Simulation summary

amorphous SiO$_2$ surface bearing 4.1 OH groups per nm², reaction Mo(CO)6 → Mo(CO)5* + CO at a full inhibitor layer of pivalic acid (bound by tBuCOOH + OH* → C5H9O2* + H2O; 2.8 per nm²), less one molecule per cell,, slab cell with a surface area of 1.45 nm² by optB88-vdW//r2SCAN+rVV10 (remark: not checked against measurements; one patch of a glass that a learned potential made; the slab has a lower form) -> saddle-point energy relative to the isolated reactants 0.48 eV, activation energy E$_a$ referenced to the adsorbed state 1.39 eV, shift of the transition-state energy by the inhibitor, inhibited less uninhibited surface, each at its best site 0.33 eV, energy change of reaction from isolated reactants to adsorbed products 0.07 eV, reaction energy between isolated reactants and isolated products 0.42 eV